Calculated properties

| compound | space group | case | functional | result |
|---|---|---|---|---|
| ZnMnCr2O6 | R3, rhombohedral | 300 K | r²SCAN+U | lattice thermal conductivity along the a axis 14 W/m·K; lattice thermal conductivity along the b axis 14 W/m·K; κL,c 13 W/m·K |
| Cd2TeSe | P3m1, trigonal | 300 K | r²SCAN+rVV10 | κ_lat 3.4 W/m·K; lattice contribution to thermal conductivity in the isotopically pure limit 3.5 W/m·K; lattice thermal conductivity at a grain size of 100 nm 1.9 W/m·K; lattice thermal diffusivity 2.7 mm²/s; isochoric heat capacity per unit volume 1.28 MJ/(m³ K); heat-capacity-weighted phonon–phonon linewidth in per cent of frequency 3.4 |